gaseous SiH3(OiPr), name: isopropoxysilane by binary-encounter-Bethe (BEB) theory on Hartree-Fock orbitals with an ωB97M-V threshold (remark: not checked against measurements) => total electron-impact ionization cross section at 12 eV 0.184 Å², total electron-impact ionization cross section at 15 eV 1.08 Å², total electron-impact ionization cross section at 20 eV 3.91 Å², total electron-impact ionization cross section at 30 eV 8.41 Å², total electron-impact ionization cross section at 50 eV 12.2 Å², total electron-impact ionization cross section at 70 eV 13.1 Å²
m-HfO2, interstitial C, charge -1, spin 1/2, about C1 symmetry, nucleus: O with 3 Hf at 2.03 to 2.15 Å, 2.65 Å from the atom with the most spin by HSE06 (remark: this charge is never the stable one) => principal ¹⁷O hyperfine value (smallest in size) -8.44 MHz, principal ¹⁷O hyperfine value (middle in size) -8.57 MHz, principal ¹⁷O hyperfine value (largest in size) -26.3 MHz, core-polarization part of the isotropic ¹⁷O hyperfine coupling 4.72 MHz